Computed values

Task: estimate the optB86b-vdW on r²SCAN geometries result for Ru diffusion via vacancies in NiAl in Pm-3m (starting from Ru on Al's site and a vacancy of Al, whose lowest pair has Ru moved to Ni's site) (remark: not checked against measurements; a lower, disordered structure isn't counted).
Answer: solute–vacancy binding energy (positive = attractive) 0.36 eV

Task: estimate the PBEsol on r²SCAN geometries result for In diffusion via vacancies in IrO2 in P4_2/mnm (on Ir's site, paired with a vacancy of Ir) (remark: not checked against measurements).
Answer: solute–vacancy binding energy (positive = attractive) 0.02 eV

Task: estimate the RPBE on r²SCAN geometries result for Ga diffusion via vacancies in ZrSi2 in Cmcm (on Si's site, paired with a vacancy of Si, axes c < a < b) (remark: not checked against measurements).
Answer: solute–vacancy binding energy (positive = attractive) -0.08 eV

Task: estimate the RPBE on r²SCAN geometries result for Ge diffusion via vacancies in TaN in P-6m2 (on N's site, paired with a vacancy of N) (remark: not checked against measurements; may not be converged with the cell's size).
Answer: solute–vacancy binding energy (positive = attractive) 0.49 eV

Q: What does RPBE on r²SCAN geometries give for Pd diffusion via vacancies in NbAl3 in I4/mmm (on Al's site, paired with a vacancy of Al) (remark: not checked against measurements)?
A: The solute–vacancy binding energy (positive = attractive) is -0.22 eV.

Task: estimate the RPBE on r²SCAN geometries result for Ir diffusion via vacancies in TiSi in Pnma (on Ti's site, paired with a vacancy of Ti, axes b < c < a) (remark: not checked against measurements).
Answer: solute–vacancy binding energy (positive = attractive) 0.51 eV

Q: What does PBEsol on r²SCAN geometries give for Co diffusion via vacancies in ZrC in Fm-3m (on C's site, paired with a vacancy of C) (remark: not checked against measurements)?
A: The solute–vacancy binding energy (positive = attractive) is 0.44 eV.

Q: What does PBEsol on r²SCAN geometries give for Cr diffusion via vacancies in RuAl in Pm-3m (on Al's site, paired with a vacancy of Al) (remark: not checked against measurements; the vacancy wasn't relaxed in its final electronic state; in the lowest pair an atom of Ru has filled the Al vacancy and left its own site empty)?
A: The solute–vacancy binding energy (positive = attractive) is 0.02 eV.